Formula, Space group, System, Functional, Remark, Result, experimental value
Mo4CrSi3, "I4/mcm, No. 140", +0.5% biaxial strain in the (100) plane, PBEsol, -, volume 13.6 Å^3/atom, -
NbRu4Al3, "I41/amd, No. 141", -, PET-MAD-S 1.6 (machine-learned potential), -, volume 13.9 Å^3/atom, -
Ba4Sr3MgSn4, "Pm, No. 6", -, MGGAC, -, direction-averaged hole mass m_h (harmonic mean) 1.673 mₑ, -
ordered SrAl1.5Ga0.5Se4, "Pm, No. 6", -, MACE-MPA-0 (machine-learned potential), -, modulus of rigidity (Hill average) 19.60 GPa; Hill Young's modulus E_H 49.01 GPa; isotropic Poisson ratio (VRH) 0.250; polycrystalline longitudinal elastic wave velocity v_l 3.784 km s⁻¹; transverse sound velocity v_t of the polycrystalline aggregate 2.183 km s⁻¹; Debye temperature from elastic constants 238.7 K, -
LiLuO2, "I41/amd, No. 141", -, PBEsol, -, conduction-band effective mass 0.42 mₑ, -
C4H7I2NTe2, "Cc, No. 9", +2.4% uniaxial strain along [001], PBEsol, doubtful, conduction-band effective mass 1.95 mₑ, -
CaBF5, Pmn21, -, HSE06+BSE, -, extinction coefficient k at 193 nm 0.000, -
ZrTaCSn, P3m1, -, OFR2, -, calculated energy gap 0.00 eV, -
PdTeO3, P21/m, -, N12, -, strong-absorption edge at α = 10 × 10⁴ cm⁻¹ 1.720 eV; spectral reflectance at 589 nm 25.84 %; refractive index at 589 nm 2.826; extinction coefficient k at 589 nm 0.778; refractive index at 193 nm 1.820; extinction coefficient k at 193 nm 1.487, -
SrPbCu2As2, "P-3m1, No. 164", -, PBEsol, -, volume 21.2 Å^3/atom, -
MnNi2, "P21/m, No. 11", -3% uniaxial strain along [100], r2SCAN, "doubtful: the cells may be in different spin or electronic states, so their differences needn't come from the stated change", magnetic moment per atom 0.00 μ_B/atom, -
ZrSHCl, R3m, -, rev-vdW-DF2, -, volume 16.7 Å^3/atom, -
PbCd2SeTe2, "P3m1, No. 156", -, r2SCAN+SOC, -, conduction-band effective mass 2.06 mₑ, -
TiNi5Cu2, "I4/mmm, No. 139", -1.6% biaxial strain in the (001) plane, r2SCAN, -, strain energy per atom 3.571 meV atom⁻¹; average of the two in-plane principal stresses (tension taken as positive) -3.143 GPa, -
BaLaFe2O5, "P4/mmm, No. 123", spins ferromagnetic, MS-B86bl, -, electronic density of states near the Fermi level (within about 0.2 eV) 0.354 states/eV per atom; spin polarisation near the Fermi level -71.12 %; maximum spin magnetic moment on a single atom 3.615 μ_B, -
ZrPtO4, "I41md, No. 109", -, PBEsol, -, volume 11.8 Å^3/atom, -
ordered NbCoSi0.5Ge0.5, "P-4m2, No. 115", +1.2% uniaxial strain along [001], MACE-MPA-0 (machine-learned potential), -, volume 15.6 Å^3/atom, -
Mn2FePtPd2, "P4mm, No. 99", +1.5% uniaxial strain along [110], MACE-MPA-0 (machine-learned potential), not the ground state, strain energy per atom 1.224 meV atom⁻¹; σ_uniaxial (tensile > 0) 1.754 GPa, -
CBr3F3Ge, "C2/m, No. 12", -, r2SCAN+D3(BJ), -, volume 24.5 Å^3/atom, -
ZrSnPt3Se10, P3m1, -0.8% biaxial strain in the (0001) plane, HSE06+D3(BJ), -, electronic density of states near the Fermi level (within about 0.4 eV) 0.084 states/eV per atom; strain energy per atom 1.593 meV atom⁻¹; average of the two in-plane principal stresses (tension taken as positive) -1.525 GPa, -
Ni2Ag2In5Bi, "P3m1, No. 156", -1.5% biaxial strain in the (0001) plane, AM05, -, calculated energy gap 0.00 eV, -
ordered CaAl1.5Ga2.5, "Amm2, No. 38", +1% biaxial strain in the (010) plane, PET-OMat-S (machine-learned potential), -, strain energy per atom 1.151 meV atom⁻¹; average of the two in-plane principal stresses (tension taken as positive) 0.884 GPa, -
silver selenogallate (AgGaSe2), "P-4m2, No. 115", -, r2SCAN, -, formation enthalpy -0.51 eV per atom, "AgGaSe2 (I-42d): formation enthalpy = -239.4 kJ/mol (298 K, EMF)"
InSiO3, "P-31m, No. 162", -, evGW0@r2SCAN, -, calculated energy gap 4.35 eV, -